DFT results

## disordered RuO2 layer on Ru(0001), with 3.8 OH per nm² (a model of ruthenium's native oxide), reaction Ru(EtCp)2 → C14H17Ru* + H* (by C-H scission; Ru(EtCp)2 = bis(ethylcyclopentadienyl)ruthenium) at a full inhibitor layer of acetic acid (bound by AcOH + OH* → C2H3O2* + H2O; 3.8 per nm²), less one molecule per cell,, 1.57 nm² cell
rev-vdW-DF2//r2SCAN+rVV10 results
remark: not checked against measurements; its electronic state is in doubt; one patch of a glass that a learned potential made; the reference layer relaxed to a lower form
reaction energy before product desorption, relative to the separated reactants: 0.16 eV

## AlN(0001), with NH2 on three in four of the top Al atoms and NH3 on the rest, carrying the product of Mo(cht)(CO)3 → Mo(cht)(CO)2* + CO, reaction Mo(cht)(CO)2* + H2 → Mo(cht)(CO)(H2)* + CO, supercell area 1.00 nm², p_gas = 10 Pa
transition-state theory on r2SCAN+rVV10 results
remark: not checked against measurements; the ligand could probably leave far faster unaided; the polar slab has an unscreened field; with estimated vibrations
log10(net TOF / s⁻¹) at 150 °C, without competing reactions: -20.4
log10(net TOF / s⁻¹) at 250 °C, without competing reactions: -15.8
log10(net TOF / s⁻¹) at 350 °C, without competing reactions: -12.7
log10(net TOF / s⁻¹) at 450 °C, without competing reactions: -10.4